r2SCAN meta-GGA gives SrCaBiCmO6 [P-1] an energy of formation of -2.6 eV per atom.
r2SCAN meta-GGA gives La2GdO3 [P-3m1] an energy of formation of -3.0 eV per atom.